r2SCAN+rVV10 gives initially bare GaAs(110), after adsorbing 6.7 HCl per nm² (1.35 nm² cell) (remark: a rebuilt layer, which a real surface needn't reach) a mean Bader charge before the modification, lifted surface Ga bonded to 1 Cl of the added atoms of 0.68 e, a mean Bader charge of lifted surface Ga bonded to 1 Cl from the added atoms, after modification of 1.05 e, an average length on the unmodified surface of the back bonds to As that stay intact, for surface Ga later lifted and bonded to 1 added Cl of 2.417 Å and an average length of the intact Ga–As back bonds after surface modification (lifted surface Ga bonded to 1 added Cl) of 2.447 Å.